Simulation summary

According to DFT (LDA), a bilayer of α-In2Se3-type Al2Se3 (fourfold side down) in AbBcA CaAbC stacking (sites lettered from the bottom, anions in capitals) (remark: not checked against measurements; rough, as the gap is nearly or fully closed) has an energy relative to AbBcA BcCaB stacking of 4.16 meV per unit cell, an interlayer spacing between the facing atomic planes of 3.195 Å, an electrostatic potential step (vacuum above minus below) of -3246.9 mV, an interlayer shear mode of rigid layers of 12.7 cm-1 and an interlayer breathing mode of rigid layers of 25.7 cm-1.